1. orthorhombic PdSi, (0 1 0) face, d_slab = 6.9 Å: DFT-PBEsol (remark: doubtful: it includes the strain energy of another functional's geometry) surface energy 1.63 J/m²
2. cubic HfW [Pm-3m], (1 1 0) face, d_slab = 11.6 Å: DFT (LDA) (remark: doubtful: it includes the strain energy of another functional's geometry) surface energy 2.39 J/m²
3. monoclinic ZrO2 [P21/c], (0 0 1) face, d_slab = 5.2 Å: DFT (LDA) (remark: doubtful: it includes the strain energy of another functional's geometry) surface energy 1.60 J/m²; vs observed: ZrO2 (monoclinic, P21/c): mean surface energy = 2.9 J/m² (surface enthalpy, hydrated surface, averaged over facets, calorimetry on nanoparticles)
4. Fe [Fm-3m], (111) surface, 7.9 Å film: CHGNet 0.3.0 (machine-learned potential) surface energy 1.29 J/m²; vs observed: Fe (bcc, Im-3m): mean surface energy = 2.1 J/m²
5. Ta3GeSi5 [C2], (001) surface, 6.6 Å film: PET-MAD-S 1.6 (machine-learned potential) surface energy 2.34 J/m²
6. rock-salt HfN, (0 0 1) face, d_slab = 11.3 Å: DFT (LDA) (remark: doubtful: it includes the strain energy of another functional's geometry) surface energy 1.91 J/m²
7. tetragonal TiVO4 [I-4m2], (1 0 0) face, d_slab = 5.6 Å: DFT-PBEsol surface energy 0.66 J/m²
8. orthorhombic ZnSn2O5 [Cmcm], (0 0 1) face, d_slab = 5.1 Å: DFT-PBEsol surface energy 1.88 J/m²